DD-PBE0 on HSE06 geometries predicts that a nearest-neighbor Zr_Si–S_O pair in α-quartz SiO2 (P3_221) (charge +3, spin 1/2, about C1 symmetry, nucleus: O with 2 Si at 1.59 to 1.64 Å, 3.01 Å from the atom with the most spin) has an isotropic ¹⁷O HFCC of -5.54 MHz, a ¹⁷O dipolar hyperfine coupling T (A∥ = a_iso + 2T) of -1.63 MHz, an oxygen-17 quadrupole coupling constant (QCC) of -6.04 MHz and a net spin within the atom's Voronoi cell of 0.010 electrons.
r2SCAN+rVV10 gives SiH2Cl2 adsorbed on single-layer MoSe2 without a substrate (molecularly adsorbed at 0.66 per nm²) a shortest nonbonded distance from Si of the adsorbed species to Se of the substrate surface of 3.73 Å, a largest-magnitude change in Si-Cl bond length on adsorption (signed) of 0.003 Å and a largest-magnitude change in Si-H bond length on adsorption (signed) of 0.001 Å.
PBE0-D3(BJ) on r2SCAN+rVV10 geometries predicts that one Ar atom in amorphous LaAlO3 network (site of lowest insertion energy in one supercell, nearest atom of the unperturbed glass 2.12 Å from its center, tightest contact Ar–O 2.85 Å) (remark: not checked against measurements; a learned potential made the glass; bonds of the glass change; counted from a lower form of the glass; a structure isn't fully relaxed) has a binding energy of the dissolved species in the host (free gas as zero, negative if bound) of 0.56 eV.
DD-PBE0 on HSE06 geometries gives a nearest-neighbor N_O–N_O pair in baddeleyite (ZrO2) (charge -1, spin 1/2, on the O site with 4 Zr at a mean 2.21 Å and the O site with 4 Zr at a mean 2.21 Å, about Ci symmetry, nucleus: O with 3 Zr at 2.04 to 2.13 Å, 2.97 Å from the atom with the most spin, mean of 2 alike) (remark: this charge is never the stable one) an isotropic ¹⁷O HFCC of -3.12 MHz, a ¹⁷O dipolar hyperfine coupling T (A∥ = a_iso + 2T) of -1.29 MHz, an oxygen-17 quadrupole coupling constant (QCC) of -0.57 MHz and a net spin within the atom's Voronoi cell of 0.006 electrons.
r2SCAN gives a Ga atom (with a share of the trapped electrons; neighbours O at 1.87, 1.89 and 2.01 Å; nearest metal Zn at 2.66 Å; 1.46 Å from the defect) at an O vacancy with one H 2.3 Å away (charge -1; as H on metal; the missing O was bonded to 1 Ga and 3 Zn; the metals nearest to the vacant site are Ga at 1.5 Å, Zn at 1.7 Å, Zn at 1.7 Å, Zn at 2.6 Å and In at 3.4 Å) in non-crystalline In–Ga–Zn oxide with [In]:[Ga]:[Zn] = 1:3:6 (remark: a learned potential made the glass; metals trap two of the electrons, and in HSE06 such forms are almost never as stable as charge +1) an increase in s-electron count within the atomic sphere relative to the same atom without the defect of 0.10.
HSE06 ΔSCF on r2SCAN+rVV10 geometries gives a surface Ga atom (bonded to 3 N, and to C of the adsorbate; 0.1 Å above the adsorbate-free surface's top heavy atom; one of 2 alike) beside reacted GaMe3 (split into CH3Ga (on Ga and N) and 2 × CH3 (on Ga)) on bare, unpassivated (10-10) GaN (adsorbate coverage of 1.01 per nm²) (remark: its lab check passed, but had no case like this; other products may be lower) a ΔBE(Ga 2p3/2) vs. the substrate peak of -0.03 eV.
HSE06 gives Pb on Ga's site in β-Ga2O3 (C2/m) (octahedral Ga site, charge +1) a smallest eigenvalue of the on-site force-constant matrix of Pb of 20.0 eV/Å², a Pb self-force constant in the principal direction of intermediate stiffness of 27.6 eV/Å² and an on-site IFC of Pb (stiffest axis) of 32.2 eV/Å².
r2SCAN gives Li migration by the vacancy mechanism in Al (Fm-3m) (on Al's site, paired with a vacancy of Al) a μ(Li) at the transition state of 0 μ_B, a saddle-point relaxation volume of 0.6 Å³ and a shortest Li-Al interatomic distance at the saddle point of 2.77 Å.
PBEsol gives Ru at the Σ5 (310)[001] symmetric tilt grain boundary in bcc W (1.26 solute atoms per nm²) (remark: the same calculation in r2SCAN missed its lab check) an E_seg at the most stable site (reference: most stable site in bulk W, negative = bound) of -0.99 eV.
HSE06 gives F_O in amorphous In-Ga-Zn-O (In:Ga:Zn = 1:2:1) (in place of O that was bonded to Ga at 1.95 and 1.98 Å, Zn at 2.03 Å and In at 2.16 Å, Fermi energy at the conduction band edge, with respect to ½F2 and ½O2) (remark: a learned potential made the glass; not checked against measurements; one site in one model) a ΔEf (charge +1) of -0.97 eV.
r2SCAN+rVV10 predicts that EtSH adsorbed on bare anatase TiO2(001) (coverage 0.78 per nm², reacted: split into C2H5S (on Ti) and H (on O), 1 S-H bond opened) (remark: not checked against measurements; the real surface's reconstruction is left out; the surface is metastable, as it has a lower form; other products may be lower) has a reactive adsorption energy from the gas (negative if exothermic) of -1.83 eV.
PW6B95-D3(BJ)//ωB97X-D3(BJ) gives the gas-phase reaction of tetracarbonyl(cyclopentadienyl)tantalum with HCl to form TaCl(CO)4 and cyclopentadiene (remark: the same calculation in ωB97M-V missed its lab check on activation energies) an activation enthalpy at 298 K relative to the separated reactants on the singlet surface of 149.6 kJ/mol.
HSE06 (partly with r2SCAN force constants) + T-matrix and Boltzmann transport predicts that H on O's site in alpha-Al2O3 (R-3c) (charge -2, 1 unpaired electron, H relaxed off the site, like an interstitial beside a vacancy, no free-carrier scattering, 1e20 defects/cm³, averaged over directions) (remark: the same calculation in r2SCAN missed its lab check on dopants that give free carriers; the defect's scattering is probably a little low; leaves out scattering by the defect's spin or reorientation) has a phonon thermal conductivity kph at 300 K for a Casimir length of 20 nm of 9.82 W/m·K, a phonon thermal conductivity kph at 300 K for a Casimir length of 100 nm of 14.4 W/m·K and a phonon thermal conductivity kph at 300 K for a Casimir length of 1000 nm of 20.2 W/m·K.
HSE06 predicts that Bi on Si's site in Si2N2O (Cmc21) (charge 0, spin 1/2, about C1 symmetry, nucleus: O with 1 Si at 1.63 Å and 1 Bi at 2.10 Å, with the most spin) has a ¹⁷O principal hyperfine coupling constant (smallest in magnitude) of -35.2 MHz, a principal component of A(¹⁷O) with the second-largest magnitude of -35.7 MHz, a ¹⁷O principal hyperfine coupling constant (largest in magnitude) of -193 MHz and a core contribution to the ¹⁷O Fermi contact term of 44.4 MHz.
r2SCAN on HSE06 geometries gives Fe_Hf in HfZrO4 (Pc) (polar orthorhombic phase, Hf and Zr in alternate (001) planes, charge +1, spin 5/2, about C1 symmetry, nucleus: Hf with 7 O at 2.02 to 2.29 Å, 4.07 Å from the atom with the most spin) (remark: hardly checked against measurements for such a metal; a lower, rearranged state exists; the isotropic part lacks core polarization) a ¹⁷⁷Hf isotropic hyperfine parameter a_iso of -2.75 MHz and a dipolar ¹⁷⁷Hf hyperfine coupling constant T (A∥ = a_iso + 2T) of 0.05 MHz.
ωB97M-V//ωB97X-D3(BJ) predicts that the dissociation of gaseous Cr(CO)4(PF3)⁻ into Cr(CO)4 and PF3⁻ (remark: not checked against measurements) has a 0 K dissociation energy of 4.01 eV.
r2SCAN+rVV10 predicts that the ligand transfer F* + In(CH3)3 → CH3* + InF(CH3)2, which hands CH3 to a top Hf atom (originally bonded to 6 F) on HfF4 in amorphous form (surface unit cell of 1.39 nm²) (remark: one site of one small amorphous model) has a zero-point energy contribution to the adsorption energy prior to reaction of 0.08 eV and a ZPE correction to the reaction energy (separated reactants → separated products) of -0.02 eV.
ωB97M-V/SMD//B3LYP-D4 predicts that the wet-etch step in which HF in water breaks the Sc-N bond of the ScN cluster model ScCl2(H2O)-NHSc(OH)2(H2O) (explicit solvation by 3 further H2O, 1 mol dm⁻³ etchant, mechanism in which the metal first coordinates the new ligand) (remark: this method missed its lab check; the metal has fewer neighbors than in many solids, so may react far more easily than its film; the metal may hold too few waters; ωB97M-V's barriers on metals are below measured ones; forms with a further bridge, which can be much lower, were left out) has a ΔG‡ component at 25 °C from the electronic energy in vacuum of 120.4 kJ/mol, a continuum solvation contribution to the Gibbs energy of activation at 25 °C of -51.5 kJ/mol, a vibrational zero-point term in the activation Gibbs energy at T = 25 °C of -4.9 kJ/mol, a thermal enthalpy part of the Gibbs energy barrier at 25 °C of -6.3 kJ/mol and an entropy correction (-TΔS) to the Gibbs activation energy at 25 °C of 14.2 kJ/mol.
RPBE on rescaled r2SCAN geometries gives a single C atom inserted into amorphous Ti47N33O20 (in one cell, at the highest saddle of the easiest endless path, with nearby atoms N 1.83, Ti 1.95, Ti 1.96, Ti 2.11, Ti 2.13 Å away, without zero-point energy) (remark: not checked against measurements; an unconverged hop may be higher; the chain of hops may not join up in DFT; for H in metallic glasses such barriers are mostly above the measured ones; a learned potential made the glass) an apparent activation energy of permeation per atom, diamond reference of 3.17 eV.
HSE06 on r2SCAN geometries predicts that a Zn atom (bonded to 4 O; to 5 O without the defect; 3.26 Å from the defect) at interstitial H (charge +1; as a hydroxyl; nearest metals Zn at 2.3 Å, Zn at 2.5 Å, Zn at 2.5 Å, In at 2.6 Å and Zn at 2.7 Å) in amorphous ternary oxide containing indium and zinc in a mole ratio of 1 to 2 (remark: such values missed their lab check; a learned potential made the glass) has a ⁶⁷Zn quadrupolar coupling constant C_Q of 22.5 MHz.
harmonic transition-state theory on rev-vdW-DF2 gives Si3H8* → SiH3SiH2SiH2* + H* on Co/Si-terminated CoSi(100) with 1.9 EtCp/nm² preadsorbed (1.56 nm² surface supercell) (remark: this method missed its lab check on clean surfaces' barriers; the barrier may be too low, as DFT didn't follow the whole path) a log10 of the reverse reaction rate per site in s⁻¹ at unit coverages and 300 °C of 4.3 and a decadic logarithm of the reactive sticking coefficient at 300 °C in the absence of blocking by the layer of 0.0.
r2SCAN+rVV10 on rescaled r2SCAN geometries gives Br diffusing interstitially in Pt (Fm-3m) (remark: not checked against measurements; run without spin, though r2SCAN would give the crystal moments; the small cell strains the interstitial, raising its energy; the small cell strains the saddle, raising its energy) an Em (3D diffusion, without ZPE) of 0.50 eV and a ZPE-corrected 3D migration barrier (ZPE from r2SCAN) of 0.48 eV.
RPBE predicts that Mo (bcc) sigma-5 (310)[001] symmetric tilt boundary containing Ca (1 solute atom per 0.78 nm²) (remark: the same calculation in r2SCAN missed its lab check) has a minimum segregation energy over all sites, relative to a substitutional site in bulk Mo (negative if bound) of -0.98 eV.
HSE06 predicts that a vacant O site near the interface of orthorhombic-phase Hf0.5Zr0.5O2(100) on amorphous Al2O3 (5.9 Å into the orthorhombic Hf0.5Zr0.5O2 layer from interface 1, coordinated by 1 Hf plus 2 Zr) (remark: one site in one model) has a net spin magnetic moment in charge state +1 of 1 μ_B, a d_min(Hf-Zr) across the vacancy, q = +1 of 3.62 Å and a Hirshfeld spin on the main spin-bearing atom, Zr, q = +1 of 0.26 μ_B.
HSE06 ΔSCF on r2SCAN+rVV10 geometries predicts that an F atom (bonded to Si of the surface; one of 3 alike) of reacted NF3 (split into N (on N) and 3 × F (on Si)) on adsorbate-free β-Si3N4(0001) (adsorbate coverage of 0.67 per nm²) (remark: its lab check passed, but had no case like this; the surface is metastable, as it has a lower form; other products may be lower) has a BE(F 1s) relative to E_vac of the surface prior to adsorption (single-line experimental calibration) of 691.43 eV.
HSE06 ΔSCF on r2SCAN+rVV10 geometries gives a Hf atom (in C7H12HfNO; bonded to N, O and 5 C, and to 2 O of the surface) of the adsorbed product of the step O-Hf(C5H5)(NMe2)2* + H2O → O-Hf(C5H5)(NMe2)(OH)* + HNMe2 (earlier: HfCp(NMe2)3 binds at O-H and loses NMe2 as HNMe2) on amorphous HfO2 bearing 6.7 OH groups per square nanometer (adsorbate coverage of 0.84 per nm²) (remark: its lab check passed, but had no case like this; one small patch, and a learned potential made the glass; the product may have lower forms; less sure for a transition metal in a compound) a ΔBE(Hf 4f7/2) vs. the substrate peak of -0.13 eV.
ωB97M-V/SMD//B3LYP-D4 gives the aqueous cleavage of the Ge-O bond of GeF3-OSi(OH)3 (a cluster model of a silicate of Ge) by OH⁻ (3 further explicit waters, etchant at 1 mol/L, associative path) (remark: this method missed its lab check) a ΔG‡ component at 25 °C from the electronic energy in vacuum of 89.0 kJ/mol, a continuum solvation contribution to the Gibbs energy of activation at 25 °C of -54.0 kJ/mol, a vibrational zero-point term in the activation Gibbs energy at T = 25 °C of -1.4 kJ/mol, a thermal enthalpy part of the Gibbs energy barrier at 25 °C of -3.9 kJ/mol and an entropy correction (-TΔS) to the Gibbs activation energy at 25 °C of 9.8 kJ/mol.
PBEsol on HSE06 geometries gives Pd on Si's site in 4H-SiC (P63mc) (4H polytype, charge 0, spin 1, on the hexagonal site of Si, about Cs symmetry, nucleus: C with 4 Si at 1.87 to 1.89 Å, 4.79 Å from the atom with the most spin) (remark: the ground state is unsure) an A_iso(¹³C) of 5.53 MHz, a dipolar part of the ¹³C hyperfine interaction, (A∥ − A_iso)/2 of 1.29 MHz and a net spin within the atom's Voronoi cell of 0.024 electrons.
harmonic transition-state theory on optB88-vdW//rev-vdW-DF2 predicts that the reaction Cu(hfac)(cod)* → Cu(hfac)* + cod* on Al-terminated θ-CuAl2(001) precovered with 1.6 hfac per nm² (1.83 nm² cell, cod: 1,5-cyclooctadiene, hfac: hexafluoroacetylacetonate) (remark: the same calculation in rev-vdW-DF2 missed its lab check on clean surfaces' barriers; the surface itself rearranges; the layer rearranges into a higher form than its reference, and a lower one may exist; an adsorbed state may be short-lived; it may split as it lands; the barrier may be far too high, as the path may not begin at the reactant's lowest pose; may be too fast, as any rise to the separated fragments isn't counted; further bonds break past the saddle) has a log10(kf/s⁻¹) at 200 °C of 0.4, a log10(kf/s⁻¹) at 300 °C of 2.7 and a log10(kf/s⁻¹) at 400 °C of 4.4.
HISS predicts that O-site F in amorphous Ga-Zn mixed oxide ([Ga]:[Zn] = 2:1) (at an O site with original bond lengths of 1.83 and 1.94 Å (Ga–O) and 2.09 Å (Zn–O)) (remark: a learned potential made the glass; not checked against measurements; one site in one model) has a Fermi level, counted upwards from the conduction band minimum, at which the ion takes two electrons and parts into a neutral O vacancy and a distant ion (charge +1) of -0.12 eV.
r2SCAN+rVV10 on rev-vdW-DF2 geometries gives an ordered monolayer of the alkyne C20H38 (R-C≡CH → RCC* + ½ H2, R = octadecyl) on pristine (110) face of NiAl (2-molecule cell, 3.46 molecules/nm²) (remark: this kind of calculation missed its lab check; such changes were mostly too negative) a coating-induced work function change of -1.64 eV.
r2SCAN predicts that amorphous Hf2Si2O5N2 with one added Ni atom (charge state q = 0, lowest-energy site per supercell, averaged over supercells) (remark: not checked against measurements; a learned potential made the glass) has a solution energy with bulk nickel as the reference state of 1.22 eV and a solution energy (atomic Ni reference) of -3.37 eV.